Computed values

* c-Si, osmium interstitial, charge +1, spin 1/2, about D2d symmetry, nucleus: Si with 4 Si at 2.35 Å, 5.95 Å from the atom with the most spin, mean of 4 alike: HSE (remark: sensitive to the k-mesh; the isotropic part lacks core polarization) ²⁹Si isotropic hyperfine coupling constant -7.05 MHz, anisotropic ²⁹Si hyperfine constant b (A∥ = a + 2b) -0.83 MHz